Formula  Symmetry  Case  Theory  Small-strain Young's modulus [GPa]
barium fluoride  Fm-3m, No. 225  cubic fluorite phase, [111] tensile loading, zero lateral and shear stresses  DFT-r2SCAN  69